Formula	Space group	Method	Result
SrZn₂	P6₃/mmc	DFT-r2SCAN	density 5.44 g/cm³; energy above competing phases 48 meV/atom; cohesive energy 1.78 eV/atom; states at Fermi level 0.49 per eV per atom
cubic K2CrF6	Fm-3m	r2SCAN+U	density 3.00 g/cm³